At the ωB97M-V//r2SCAN+rVV10 level, the reaction O-Ni(acac)* + H2O + H2O → O-Ni(OH)* + Hacac + H2O (co-reactant's ligand exchange; following O-H* + Ni(acac)2 → O-Ni(acac)* + Hacac; the grafted Ni is bonded to one O and one OH of the surface) on α-cristobalite SiO2(101) with single silanols (one OH per surface Si) at 4.9 per nm² (1.63 nm² surface cell) (remark: not checked against measurements) shows a pre-reaction co-adsorption energy of both molecules, negative for binding of -1.61 eV, a reaction energy from separated reactants to separated products of 1.26 eV, a reaction energy to the adsorbed product state, referenced to the separated reactants, before desorption of -0.69 eV and an energy change on desorption of both gaseous reaction products of 1.95 eV.